DFT results

TS2 (Si–N hydrolysis assisted by NH3, Si nitride model cluster Si(OH)3-NHSiH3, aqueous phase), 3 further explicit waters, etchant at 1 mol/L, associative path; at this point: H transfer; B3LYP-D4/C-PCM; Si–N(leaving group) distance 1.738 Å; imaginary frequency (absolute value) 562 cm-1